DFT results

With r2SCAN, we obtain for SrMgCu4 in F-43m, cubic an ε2^inter(3 eV) of 6.6 and an ε2^inter(5 eV) of 3.5.

Calculations on Sc4MnGa3 in R-3m, rhombohedral with r2SCAN yield a Curie temperature TC of 427 K, a mean-field transition temperature TMF of 594 K, a θCW of 594 K and a total magnon bandwidth W_mag of 146 meV.

Calculations on Y8GeP3S4 in R-3m, rhombohedral with r2SCAN yield a N_4d(EF) of Y in states/(eV·Y atom) of 0.46, a N_4s(EF) of Ge in states/(eV·Ge atom) of 0.002, a N_4p(EF) of Ge in states/(eV·Ge atom) of 0.13, a N_3p(EF) of P in states/(eV·P atom) of 0.073 and a N_3p(EF) of S in states/(eV·S atom) of 0.064.

With r2SCAN, we obtain for TaBO4 in I41/amd a magnitude of the B quadrupole coupling constant of 0.052 MHz, a highest NQR transition frequency for B of 0.026 MHz, an O-site Vzz of -6.58 ×10²¹ V/m², an asymmetry parameter of the electric field gradient at O of 0.96, a magnitude of the O quadrupole coupling constant of 4.07 MHz and a highest NQR transition frequency for O of 1.09 MHz.

With r²SCAN+rVV10, we obtain for RbHgNpTe3 in Cmcm, orthorhombic a net spin moment of 0.7 μB/atom.

Calculations on YScRhIr in F-43m, cubic with r2SCAN yield an optical reflectivity R at 450 nm of 30 %, an optical reflectivity R at 550 nm of 50 %, an optical reflectivity R at 633 nm of 64 % and an optical reflectivity R at 650 nm of 65 %.

Calculations on Sc6AlBi2 in P-62m, hexagonal with r2SCAN yield an avg. Bader charge (Sc) of 1.21 e, an avg. Bader charge (Al) of -2.90 e and an avg. Bader charge (Bi) of -2.18 e.

With r2SCAN, we obtain for Au6ZnGa2 in C2/m, monoclinic a N(EF) of 0.27 per eV per atom.

Calculations on C9H10N2OS in P2_1, monoclinic with r²SCAN+rVV10 yield a magnitude of the S quadrupole coupling constant of 4.95 MHz and a highest NQR transition frequency for S of 2.54 MHz.

Calculations on Ti4Mo2C3As3 in C2/c, monoclinic with r2SCAN yield an avg. Bader charge (Ti) of 1.59 e, an avg. Bader charge (Mo) of 1.11 e, an avg. Bader charge (C) of -1.80 e and an avg. Bader charge (As) of -1.06 e.

With r2SCAN, we obtain for LiGaMo2O8 in P-1, triclinic an elastic tensor component C44 of 29.0 GPa, an elastic tensor component C55 of 39.6 GPa, an elastic tensor component C66 of 33.8 GPa, an elastic tensor component C14 of 7.1 GPa, an elastic tensor component C15 of 3.7 GPa and an elastic tensor component C16 of -7.9 GPa.

Calculations on C11H17NO6 in P2_1, monoclinic with r²SCAN+rVV10 yield a ΔEf of -0.4 eV/atom.

Calculations on BaNi3Cu2 in P6/mmm, hexagonal with r2SCAN yield a Ba 5p orbital occupancy per atom of 6.0, a DOS-weighted average of E − EF over occupied Ba 5p states of -12.97 eV, a Ni 3d orbital occupancy per atom of 9.0, a DOS-weighted average of E − EF over occupied Ni 3d states of -1.35 eV, a Cu 3d orbital occupancy per atom of 9.8 and a DOS-weighted average of E − EF over occupied Cu 3d states of -2.95 eV.

Calculations on C11H11ClN2O4 in P2_1, monoclinic with r²SCAN+rVV10 yield a mean Bader basin volume V_Bader of C of 8.4 Å^3, a mean Bader basin volume V_Bader of H of 4.9 Å^3, a mean Bader basin volume V_Bader of O of 15.4 Å^3, a mean Bader basin volume V_Bader of N of 16.3 Å^3 and a mean Bader basin volume V_Bader of Cl of 31.0 Å^3.

Calculations on Ca2CrRuO6 in C2/m, monoclinic with r²SCAN+U yield a Cr 3d orbital occupancy per atom of 4.1, a centroid of the occupied Cr 3d PDOS (E_VBM = 0) of -2.70 eV, a Ru 4d orbital occupancy per atom of 5.6, a centroid of the occupied Ru 4d PDOS (E_VBM = 0) of -4.57 eV, an O 2p orbital occupancy per atom of 5.1 and a centroid of the occupied O 2p PDOS (E_VBM = 0) of -3.38 eV.

Calculations on CaZr4O9 in C2/m, monoclinic with r2SCAN yield a volume per atom of 12 Å^3/atom.